First-principles data

crystal & symmetry & method & result \\
\hline
RbBr3 & P2/m & r2SCAN meta-GGA & electronic permittivity 7.01 \\
RbNbMoO$_6$ & Cm, #8 & r2SCAN meta-GGA & calculated band gap 1.56 eV \\